DFT results

HSE06+D3(BJ) predicts that Ga-site Ti in rhombohedral GaS (R-3m) (with 25% titanium) has a calculated E_gap (HOMO-LUMO) of 0.000 eV.
GGA-PBEsol predicts that monoclinic Ti4CuSi4 (C2/m) has a wavenumber of the lowest-lying optical phonon at the Brillouin zone centre (negative if imaginary) of 124.1 cm⁻¹.
BEEF-vdW predicts that Cu-site Ni in rhombohedral SrAu2Cu (R-3m) (1 in every 8 substituted) (remark: doubtful: it includes the strain energy of another functional's geometry) has a substitution energy of 0.4 eV.
rSCAN predicts that orthorhombic CuAgIn4Sb2Se4 (C222) has a calculated E_gap of 0.0 eV.
r²SCAN gives orthorhombic Al3PAsSb (C2221) an a of 5.788 Å, a unit cell dimension b of 17.23 Å and a c of 5.777 Å.
LDA predicts that YSc3Te8 (C2) has a D(E) averaged from about 0.4 eV below to about 0.4 eV above EF of 0.387 states/eV per atom.
r²SCAN predicts that neutral interstitial Te in triclinic Re2SeTe3 (P-1) (36-atom host supercell, chemical potentials taken from the elemental phases) (remark: doubtful: it includes the strain energy of another functional's geometry) has a defect formation energy of 3.2 eV.
LDA predicts that a neutral Sn antisite on the Ge site (next to 1 Si and 3 Sn) in monoclinic SnSi2Ge3 (P21) (24-atom host supercell, chemical potentials taken from the elemental phases) has a defect formation energy of 0.5 eV.
r2SCAN+D3(BJ) predicts that rhombohedral SrRhF6 (R-3m) has a total magnetic moment per atom of 0.1 μ_B/atom.
HSE06+D3(BJ) predicts that a sheet of LaAuSTe (R-3m) (1 layer) has an ionization energy of 5.3 eV.
r²SCAN predicts that the (1 0 0) facet of tetragonal Hf2Ni2Sn (P42/mnm) (3.5 Å thick film) has a WF of 3.9 eV.
TM predicts that a (110) thin film of Zr2PdAl (≈11 Å thick, Al → In substitution at the outermost Al sites) has a WF of 4.0 eV.
SevenNet-0 (machine-learned potential) gives K substituting for Ca in CaCu2O3 (Pmmn) (1 in 8) a substitution energy of 3.4 eV.
HSE06 predicts that Ge-site Al (site 3 of 3) in monoclinic SnGe3SeTe3 (Cm) (1 in every 18 substituted) (remark: doubtful) has a calculated E_gap (HOMO-LUMO) of 0.000 eV.
BEEF-vdW gives tetragonal GaMgBi2 (P4/mmm) (remark: doubtful) a D(E) averaged from about 0.4 eV below to about 0.4 eV above EF of 0.477 states/eV per atom.
WC gives a neutral Zr antisite on the W site in orthorhombic ZrTiW2Si8 (C222) (supercell size: 24 atoms) a D(E) averaged from about 0.4 eV below to about 0.4 eV above EF of 0.315 states/eV per atom.
r²SCAN predicts that the (11-20) facet of rhombohedral MgNi2In4 (R-3m) (10.7 Å thick film) has a mean nearest-neighbor separation of 2.603 Å, a height difference between the highest and lowest nuclei in the film of 8.743 Å and a separation of the closest pair of atoms of 2.533 Å.
B1WC gives Bi substituting for In in InSiTe3 (P-31m) (1 in 6) a calculated max. energy gap near EF of 1.201 eV and a calculated E_gap (HOMO-LUMO) of 1.201 eV.
r2SCAN+rVV10 predicts that Lu-site Cd in fergusonite LuNbO4 (C2/c) (1 in every 4 substituted) has a substitution energy of 9.1 eV.
r²SCAN gives the (100) surface of AcBr2I (Cmcm) (9.6 Å film) a surface formation energy of 0.3 J m-2.
r²SCAN predicts that trigonal PdNi2Au3Sn6 (P-3m1) has a D(E) averaged from about 0.4 eV below to about 0.4 eV above EF of 0.402 states/eV per atom.
BLYP gives Ba6Zn6Ge3SnSi2 (P-62m) a D(E) averaged from about 0.4 eV below to about 0.4 eV above EF of 0.314 states/eV per atom.
HSE06 predicts that rhombohedral SrPtO3 (R-3) has a calculated lowest direct bandgap of 3.072 eV and a hole effective mass mh* harmonically averaged over directions of 3.091 mₑ.
LDA gives monoclinic Sc2MnS4 (C2/m) a calculated max. energy gap near EF of 0.618 eV and a calculated E_gap (HOMO-LUMO) of 0.618 eV.
HSE06 predicts that tetragonal Hf6Zn4InPb (I4/mmm) has a V/N of 20 Å^3/atom.
r²SCAN gives monoclinic TaMo5 (C2/m) a V/N of 16 Å^3/atom.
LDA gives As-site Sb (site 2 of 2) in monoclinic Ba2GeAs2 (P21/c) (1 in every 16 substituted) (remark: doubtful: it includes the strain energy of another functional's geometry) a substitution energy of 0.4 eV.
r2SCAN+rVV10 predicts that V substituting for W in Nb5WC3 (P3m1) (1 in 4) has a D(E) averaged from about 0.4 eV below to about 0.4 eV above EF of 0.397 states/eV per atom.
r²SCAN predicts that V2FeS4 (C2/m) has a D(E) averaged from about 0.4 eV below to about 0.4 eV above EF of 0.586 states/eV per atom, a near-EF spin polarization of -40.21 %, a maximum local spin moment of 3.281 μB and a V3S4–Fe3S4 mixing energy (C2/m endmembers as reference) of -3.180 meV per atom.
HSE06+D3 gives monoclinic ZrCl2I2 (C2/c) an avg. NN distance (Cl) of 2.322 Å.
GGA-PBEsol predicts that the (1 0 0) facet of tetragonal SrNiAgGe (P4/nmm) (5.9 Å thick film) has a WF of 2.8 eV.
GGA-PBEsol predicts that tetragonal TiWNiCu (P4mm) has a Voigt–Reuss–Hill shear modulus of 77.94 GPa, a VRH-averaged elastic modulus E of 207.5 GPa, a single-crystal elastic constant C11 of 320.6 GPa, a single-crystal elastic constant C12 of 145.5 GPa, a single-crystal elastic constant C13 of 156.3 GPa and a single-crystal elastic constant C33 of 290.1 GPa.